Simulation summary

crystal; symmetry; system; theory; result
FePt4 intermetallic; C2/m; -; HSE06; "DOS near EF (about ±0.4 eV) 0.625 states/eV per atom; near-EF spin polarization -40.37 %; largest single-site spin moment (m_max) 3.524 μB"
Al2GaN2P; Cm; -; LDA; DOS near EF (about ±0.4 eV) 0.091 states/eV per atom
Ni2PdSn intermetallic; I4/mmm; in the unit cell of Ni2AuSn; MS-B86bl; DOS near EF (about ±0.4 eV) 0.806 states/eV per atom
Mg5ScPd3Zn3 intermetallic; Imm2; -; HISS; DOS near EF (about ±0.4 eV) 0.306 states/eV per atom
TaNiCo3Cu; R3m; -; r2SCAN; "DOS near EF (about ±0.4 eV) 0.831 states/eV per atom; near-EF spin polarization -43.56 %; highest Γ-point phonon frequency of the simulation cell 423.3 1/cm; largest single-site spin moment (m_max) 1.635 μB; mixing energy relative to TaNiCu4 and TaNiCo4 in the F-43m structure 28.70 meV atom⁻¹"
Zr2ZnAl3; P63/mmc; -; HSE06; DOS near EF (about ±0.4 eV) 0.402 states/eV per atom
L12 Ir3Ti; Pm-3m; -; MS-PBEl; DOS near EF (about ±0.4 eV) 0.693 states/eV per atom
MoWGe4; Cmmm; -; LDA; DOS near EF (about ±0.4 eV) 0.262 states/eV per atom
CaMg2Pt2 intermetallic; I4/mmm; -; N12; DOS near EF (about ±0.4 eV) 0.340 states/eV per atom
Zn2Ag2Cd4SrBa; Amm2; -; PBEsol; "DOS near EF (about ±0.4 eV) 0.553 states/eV per atom; Hill-averaged shear modulus GH 15.01 GPa; polycrystalline Young's modulus (Hill) 40.96 GPa; highest Γ-point phonon frequency of the simulation cell 180.8 1/cm; mixing energy relative to BaCd2AgZn and SrCd2AgZn in the I4mm structure 1.165 meV atom⁻¹; νH 0.364"
Pt3Cd2 intermetallic; C2/m; -; r2SCAN; "DOS near EF (about ±0.4 eV) 0.515 states/eV per atom; highest Γ-point phonon frequency of the simulation cell 194.7 1/cm"
HT-PtTiGe; -; -; BLYP; DOS near EF (about ±0.4 eV) 0.487 states/eV per atom
magnesium cobalt platinum antimonide Mg4Co3PtSb4; P-43m; -; LDA; DOS near EF (about ±0.4 eV) 0.765 states/eV per atom
Zr2TaRh intermetallic; Cmmm; -; PBEsol; DOS near EF (about ±0.4 eV) 0.888 states/eV per atom
titanium aluminum indium nitride Ti6AlIn2N3; C2/m; -; SG4; "DOS near EF (about ±0.4 eV) 0.528 states/eV per atom; mixing energy relative to Ti2InN and Ti2AlN in the R-3m structure 3.510 meV atom⁻¹"
BiSn3Al2Au4Sb2; I-42m; in the unit cell of Au4In2Sn3BiSb2; r2SCAN; DOS near EF (about ±0.4 eV) 0.395 states/eV per atom